Simulation summary

crystal	space group	theory	result
Rb₂Na₂MgZn₃P₄	Fmm2	PET-OMAD-S (machine-learned potential)	G_H 15.21 GPa; Young's modulus (Voigt–Reuss–Hill average) 38.02 GPa; max. Γ phonon freq. (computed cell) 343.3 cm^-1; ν_H 0.249; aggregate compressional wave velocity V_P 3.665 km/s; polycrystalline shear wave velocity 2.118 km/s
Rb₆ICl₅	P6̄2m	PET-OMAD-S (machine-learned potential)	G_H 6.57 GPa; Young's modulus (Voigt–Reuss–Hill average) 17.11 GPa; max. Γ phonon freq. (computed cell) 132.3 cm^-1; mixing enthalpy with respect to P63/mmc RbI and P63/mmc RbCl 12.99 meV atom⁻¹; ν_H 0.302; aggregate compressional wave velocity V_P 2.756 km/s